Calculated properties

| Compound | System | Functional | Remark | Result |
|---|---|---|---|---|
| C-type Y2O3 | zinc at the yttrium position, charge +2, spin 3/2, on the Y site with 6 O at a mean 2.28 Å, about C3 symmetry, nucleus: O with 4 Y at 2.26 to 2.31 Å, 2.82 Å from the atom with the most spin, mean of 3 alike | HSE06 | a lower, rearranged state exists; the ground state is unsure | isotropic ¹⁷O hyperfine coupling a -1.09 MHz; axial ¹⁷O hyperfine coupling b (A∥ = a + 2b) -1.68 MHz; quadrupole coupling eQVzz/h of ¹⁷O -0.77 MHz; field-gradient asymmetry η 0.35; net spin on the atom (in its Voronoi cell) 0.027 electrons; net s spin on the atom (in its PAW sphere) 0.001 electrons |
| amorphous In-Ga-Zn oxide (In:Ga:Zn = 1:4:1) | O atom (neighbours Zn at 1.89 Å (which has 4 O), In at 2.01 Å (5 O), In at 2.12 Å (6 O)), defect-free, quenched sample 5 | r²SCAN ΔSCF | not checked against measurements; a learned potential made the glass | core-level O 1s binding-energy shift (relative to its element's mean in the defect-free film) -0.51 eV |